| Formula | Space group | Case | Method | Surface formation energy [J m⁻²] |
|---|---|---|---|---|
| (110) Re5Si3 surface | I4/mcm, No. 140 | - | r²SCAN | 2.1 |
| (100) Mg2CuSb2 surface | I-42d, No. 122 | another termination | r²SCAN | 0.7 |
| (111) WAlB MAB phase surface | - | - | r²SCAN | 2.2 |
| (001) IrPt5Sn2 surface | I4mm, No. 107 | - | r²SCAN | 1.3 |
| (100) LuAuPb surface | F-43m, No. 216 | - | r²SCAN+rVV10 | 1.3 |
| (331) full-Heusler YPd2Pb surface | - | - | r²SCAN | 1.1 |
| SrLaNi4 | F-43m | (110) surface, no spin | r²SCAN+rVV10 | 1.0 |
| LaScO3 | Imma | (121) surface | r²SCAN | 1.2 |